Computed values

YRuGa2 (P21/m, no. 11) was studied in r2SCAN meta-GGA, where its formation energy from the elements equals -0.62 eV atom⁻¹.

Within r2SCAN+rVV10 shifted to the HSE06 gap, GaSe2 (P1, no. 1) is found to have a theoretical energy difference ΔE (absorption onset minus band gap) of 0.16 eV, a direct absorption onset at α = 10 μm⁻¹ of 2.76 eV, an α at 589 nm (direct transitions only) of 0.00 per μm and a theoretical maximum power conversion efficiency of a 0.5 μm thick solar cell from direct absorption of 17.0 %.

Na4MnSc3Te8 (R-3m, no. 166) was studied in r2SCAN+rVV10, where its magnetic moment equals 0.25 μB per atom.

Within r2SCAN meta-GGA, TiMo2Cr (F-43m, no. 216) is found to have an interband ε_2 at 0.5 eV of 87, an interband ε_2 at 0.75 eV of 57, an interband ε_2 at 1 eV of 47, an interband ε_2 at 1.25 eV of 37, an interband ε_2 at 1.5 eV of 33 and an interband ε_2 at 2 eV of 31.

Within r2SCAN meta-GGA, Fr3EuF6 (R-3m, no. 166) is found to have a μ_0M of 0.26 T.

Within r2SCAN shifted to the HSE06 gap, Ra2PbTeO6 (Fm-3m) is found to have a direct absorption onset at α = 10 μm⁻¹ of 4.02 eV, an α at 589 nm (direct transitions only) of 0.00 per μm and a theoretical maximum power conversion efficiency of a 0.5 μm thick solar cell from direct absorption of 0.0 %.

Within r2SCAN meta-GGA, Hf2GaGe (P21/m, no. 11) is found to have a formation energy from the elements of -0.70 eV atom⁻¹.

Within r2SCAN meta-GGA, Pd6SnSbTe (I4mm) is found to have an optical reflectivity R at 450 nm of 60 %, an optical reflectivity R at 550 nm of 64 %, an optical reflectivity R at 633 nm of 67 % and an optical reflectivity R at 650 nm of 67 %.

Ba2NiAgZn6 (Fm-3m, no. 225) was studied in r2SCAN meta-GGA, where its unscreened free-carrier plasma energy ħω_p equals 3.93 eV, its lowest plasmon excitation energy equals 10.41 eV, its solar absorptivity of the opaque material equals 46 %, its VLT (10 nm film) equals 18 % and its average interband ε₂ between 800 and 2500 nm equals 14.

Cs3IBr2 (P-3m1) was studied in r2SCAN shifted to the HSE06 gap + SOC, where its direct absorption onset at α = 1 μm⁻¹ equals 4.86 eV, its theoretical energy difference ΔE (absorption onset minus band gap) equals 0.18 eV, its direct absorption onset at α = 10 μm⁻¹ equals 5.61 eV, its α at 589 nm (direct transitions only) equals 0.00 per μm and its theoretical maximum power conversion efficiency of a 0.5 μm thick solar cell from direct absorption equals 0.0 %.

Within r2SCAN+rVV10, Zn(C2NF3)2(AsF6)2 (P21/c, no. 14) is found to have an electron effective mass m* of 2.10 m₀.

Within r2SCAN meta-GGA, TeO3 (tellurium trioxide) (Pnna, no. 52) is found to have a second-order elastic constant C11 of 222 GPa, a second-order elastic constant C12 of 24.6 GPa, a second-order elastic constant C13 of 93.8 GPa, a second-order elastic constant C22 of 97.5 GPa, a second-order elastic constant C23 of 55.0 GPa and a second-order elastic constant C33 of 210 GPa.